Calculated properties

When a Ga atom (bonded to 4 O; 2.85 Å from the defect) at an O vacancy holding one H (charge +1; as H on metal; the missing O was bonded to 1 In and 2 Zn; nearest metals Zn at 2.0 Å, In at 2.1 Å, Zn at 2.3 Å, Ga at 2.8 Å and Ga at 3.0 Å) in amorphous InGaZnO4 is calculated with LAK on r2SCAN geometries (remark: such values missed their lab check; a learned potential made the glass), the ⁷¹Ga quadrupole coupling C_Q (eQV_zz/h) is 16.5 MHz.